Simulation summary

A Fe_{i} center in zincblende BN (defect charge -1, spin moment 1 μ_B, 1×10²⁰ defects per cm³, phonon-electron scattering not included) was studied in HSE06 (partly with r2SCAN force constants) + T-matrix and Boltzmann transport (remark: the same calculation in r2SCAN missed its lab check on dopants that give free carriers; the defect's scattering is probably a little low; leaves out scattering by the defect's spin or reorientation; may not be converged in the phonon mesh; from a small supercell, whose images affect the defect strongly), where its κ_L reduction at 300 K equals 73 % and its extra thermal resistivity at T = 300 K equals 3.0 m K/kW.
An O atom (bonded to 2 In and 1 Ga at 1.82 to 2.17 Å) in amorphous In-Ga-O with In:Ga = 1:2 (quenched structure 3, no defects) was studied in LAK on r2SCAN geometries (remark: such values missed their lab check; a learned potential made the glass), where its electric quadrupole coupling constant C_Q of the O-17 nucleus equals 4.00 MHz.
Si on La's site next to Zr on La's site in hexagonal La2O3 (space group P-3m1) (charge +1, spin 1/2, about Cs symmetry, nucleus: La with 7 O at 2.40 to 2.66 Å, 4.01 Å from the atom with the most spin, mean of 2 alike) was studied in r2SCAN on HSE06 geometries (remark: this charge is never the stable one), where its net spin within the atom's Voronoi cell equals 0.005 electrons.
Within LAK on r2SCAN geometries, C2/m β-Ga2O3 with 1.67% Pb substitution on the Ga sublattice (6.3×10²⁰ dopants/cm³) (charge-neutral periodic doping, site bonded to 6 oxygen atoms, cell fixed to the undoped r2SCAN lattice, dopant site symmetry m, no spin-orbit interaction) (remark: not checked against measurements; another form is close in energy, and other methods may prefer it) is found to have a VBM shift upon doping, with host-core alignment of -0.006 eV, a Bloch spectral weight of the VB edge of 97 %, a fraction of the valence band edge state on lead of 0.1 % and a valence band edge spin splitting (minority minus majority) of 0.013 eV.
Within LAK on r2SCAN geometries, an O atom (neighbours Ga at 1.81 Å (which has 4 O), Zn at 1.92 Å (4 O), Zn at 1.97 Å (4 O); 2.63 Å from the defect) at an O vacancy (charge +2; the missing O was bonded to 2 Ga and 2 Zn; nearest metals Ga at 2.0 Å, Zn at 2.4 Å, Ga at 2.8 Å, Zn at 2.9 Å and Zn at 3.3 Å) in a-InGaZnO (In:Ga:Zn = 1:4:1) (remark: such values missed their lab check; a learned potential made the glass; the sign means little, as η is near 1) is found to have an electric quadrupole coupling constant C_Q of the O-17 nucleus of -2.96 MHz and an electric-field-gradient (EFG) asymmetry η of 0.78.
dissociation of adsorbed Al(CH3)2Cl into adsorbed Al(CH3)Cl and CH3 on Al/Cu-terminated η2-CuAl(001) (axis setting b < c < a) was studied in harmonic transition-state theory on RPBE//rev-vdW-DF2, where its log10(k_1/s⁻¹), forward step, T = 200 °C equals 6.7, its log10(k_1/s⁻¹), forward step, T = 300 °C equals 7.8, its log10(k_1/s⁻¹), forward step, T = 400 °C equals 8.5, its log10 k_b (s⁻¹ per site, unit coverages) at 300 °C equals 5.3 and its log10 of the reaction probability per incident gas molecule at 300 °C equals -4.1.
Within DD-PBE0 on HSE06 geometries, the (Ta_{Hf}–Lu_{Hf}) defect complex in monoclinic HfO2 (charge +1, spin 1/2, about C1 symmetry, nucleus: Lu with 7 O at 2.15 to 2.33 Å, part of the defect, 2.33 Å from the atom with the most spin) is found to have a net spin within the atom's Voronoi cell of -0.003 electrons.
Within ωB97X-D3(BJ), the reactant-side complex (gas-phase protolysis, HfCl4 + CH3CH2OH → Hf(CH3CH2O)Cl3 + HCl) (S = 0) is found to have a relative entropy at 298 K and 1 bar (vs. separated reactants) of -146.0 J/(mol K) and a Hirshfeld charge of the first reactant fragment of -0.25 e.
Ag adatom at a close-packed Ni(100) step was studied in RPBE, where its d_NN(Ni) at the step foot equals 2.67 Å, its Bader charge at the foot of the step equals 0.00 e and its magnitude of the Hirshfeld-partitioned spin moment at the step foot equals 0.03 μ_B.
Sn–N bond scission in SnF3-NHSn(OH)3 (oxidized Sn nitride surface cluster) by aqueous HF in the presence of H3O⁺ (3 extra explicit H2O, [preassociated etchant] = 1 M, via initial coordination of the entering group to the metal) was studied in r2SCAN-D4/SMD//B3LYP-D4 (remark: this method missed its lab check; includes the metal's uptake of water; the metal may hold too few waters; forms with a further bridge, which can be much lower, were left out), where its relative Gibbs energy of the pre-reactive complex (25 °C, separated reactants as zero) equals -192.4 kJ/mol, its ΔG‡(TS1) relative to separated reactants (Sn–F formation + 2 H transfers, 25 °C) equals -141.7 kJ/mol, its Gibbs free energy change from the separated reactants to the bond-intact intermediate bearing a new non-water ligand on the metal center at 25 °C equals -220.0 kJ/mol, its ΔG(TS2, Sn–N cleavage + H transfer) vs. separated reactants at 25 °C equals -129.6 kJ/mol and its product-complex free energy at 25 °C, referenced to the free reactants equals -256.4 kJ/mol.
A C atom (in C9H24N3Zr; bonded to 2 H, N and C; C-N 1.47 Å, C-C 1.52 Å) of the adsorbed product of the step Zr(NEtMe)4 → Zr(NEtMe)3* + NEtMe* on bare TiN(100) (coverage 0.86 per nm²) was studied in r2SCAN+rVV10 (remark: the product may have lower forms), where its shortest C–H bond length equals 1.10 Å, its length of the longest carbon–hydrogen bond equals 1.11 Å and its vertical distance above the highest heavy atom of the adsorbate-free surface equals 2.9 Å.
Within LC-ωPBE-D3(BJ)/SMD//B3LYP-D4, H3PO4-mediated Si–N bond cleavage in the SiF3-NHSi(OH)3 cluster model of SiN_x in water (microsolvated by 3 extra waters, 1 mol/L etchant, associative route) (remark: this method missed its lab check; the change with temperature is unreliable; another path, with a much lower barrier, may be taken instead; ωB97M-V's Si-N barriers are far below those from measured etch rates) is found to have a log10 of the pseudo-first-order Eyring rate constant per bond in s⁻¹ at 80 °C and 1 mol/L etchant of 7.3 and a log10 of the pseudo-first-order Eyring rate constant per bond in s⁻¹ at 160 °C and 1 mol/L etchant of 6.2.
Within r2SCAN on HSE06 geometries, S on Si's site next to interstitial H in diamond cubic Si (space group Fd-3m) (charge 0, spin 1/2, about C3v symmetry, nucleus: Si with 4 Si at 2.35 to 2.36 Å, 3.86 Å from the atom with the most spin, mean of 3 alike) (remark: the cell is far too small for this state) is found to have a net spin within the atom's Voronoi cell of 0.009 electrons.
Within r2SCAN, aluminum interstitial in amorphous Ge2As3Se5 (most stable site in each amorphous cell, cell-averaged) (remark: not checked against measurements; a learned potential made the glass; the guest binds to a flaw of the glass in some cells; a charge between them is left out, as it didn't stay on the guest; inside a band) is found to have a (+3/+1) transition level above the valence band of -0.14 eV.
Li and Ti co-doped wurtzite GaN (8.33% and 16.7% of cation sites, respectively) (cell and ions relaxed to zero stress, one Ga36Ti8Li4N48 SQS cell, single ferroelectric domain) was studied in r2SCAN+rVV10 (remark: not checked against measurements), where its elastic modulus C11 equals 301 GPa, its elastic modulus C12 equals 128 GPa, its elastic modulus C13 equals 104 GPa, its elastic modulus C33 equals 300 GPa and its elastic modulus C44 equals 80 GPa.
Within PBE0-D3(BJ)//ωB97X-D3(BJ), the entrance-channel complex of the gas-phase PtHF5 + AlH3 → PtH2F4 + AlH2F exchange reaction (triplet electronic state) (remark: not checked against measurements; a species has a lower, rearranged form; strong spin-orbit coupling is left out) is found to have a 298 K enthalpy referenced to the isolated reactants of -392.4 kJ/mol.
A Ti_{C} center in Si2CN4 (space group #41) was studied in G0W0 from r2SCAN + r2SCAN relaxation energies (remark: less sure for a partly filled d or f shell; the host's gap may be too narrow; not converged with the cell's size; not checked against measurements), where its (+1/0) donor level above the valence band equals 2.20 eV.
Within r2SCAN, magnesium interstitial in amorphous La2Si2O7 (in charge state +2, mean value across supercells) (remark: not checked against measurements; a learned potential made the glass; a lower path may be missing; the glass settles at the lowest site, which raises the barrier) is found to have an E_m for migration 10 Å away from the lowest-energy site of 2.86 eV.
The (V_{O}–C_{O}) defect complex in β-Ga2O3 (O sites with 3 Ga ligands, mean bond length 1.91 Å, and 4 Ga ligands, mean bond length 2.01 Å, net spin moment 1 μB when the charge is +1 and 0 μB when it is 0, metastable geometry at charge +1) was studied in HSE06 (remark: one charge is never the lowest (negative U); such barriers missed their lab check, and real ones can be far lower), where its classical thermal barrier for electron capture from the 1D configuration-coordinate model, starting charge state +1 equals 0.05 eV and its Marcus-theory energy barrier to electron capture, initial charge +1 equals 0.07 eV.
A C atom (in a molecule with no bond to the surface; bonded to H and 2 C; one of 5 alike) of intact adsorbed aniline on (101)-oriented α-cristobalite SiO2 with a single-silanol surface concentration of 4.9 × 10¹⁴ cm⁻² (adsorbate coverage of 0.61 per nm²) was studied in PBEsol ΔSCF on r2SCAN+rVV10 geometries (remark: not checked against measurements), where its carbon 1s core-level binding-energy shift relative to C bonded to H and 2 C in gaseous aniline, a mean over 5 such atoms equals 0.25 eV.
Within RPBE at r2SCAN's lattice, the (H_{i}–H_{i}) defect complex in zincblende AlAs (space group #216) (Q = 0, nearly D2d site symmetry) is found to have a d(H–H) at the defect (64-site cell, 1 k-point) of 0.768 Å.
the formation of Mo(N(CH3)2)Cl4 and Al(N(CH3)2)2Cl from MoCl5 and Al(N(CH3)2)3 via gas-phase ligand exchange was studied in PBE0-D3(BJ)//ωB97X-D3(BJ) (remark: not checked against measurements), where its transition-state enthalpy at 298 K relative to the separated reactants, doublet path, step 2 of 2 equals -123.6 kJ/mol.
A Zn atom (bonded to 5 O at 2.02 to 2.29 Å; 2.4 Å from the defect's centre; 0.6 Å into the amorphous In3GaZn2O8 from the interface) at an O vacancy with added H (charge +3; 1.1 Å into the amorphous In3GaZn2O8 from the interface) in a stack of amorphous HfO2 film on amorphous In3GaZn2O8 was studied in r2SCAN ΔSCF on HSE06 geometries (remark: atoms' shifts narrowly missed their lab check; one small model of the interface; includes a wider rearrangement of the stack; atoms move off their sites; the passivant doesn't stay bonded at the defect), where its change in the same atom's Zn 2p binding energy on introducing the defect equals 0.77 eV.
The reaction Sn* + 4 F* + 4 NH3(g) → Sn vacancy + Sn(NH2)4(g) + 4 HF(g) at a top Sn atom (originally bonded to 5 O and 1 F) on fluorinated rutile SnO2(110), with 9.3 F per nm² (1.29 nm² cell) was studied in HSE06-D3(BJ)//r2SCAN+rVV10 (remark: r2SCAN+rVV10 missed its lab check on which materials etch; sensitive to the slab's thickness), where its total reaction energy per atom removed equals 7.64 eV.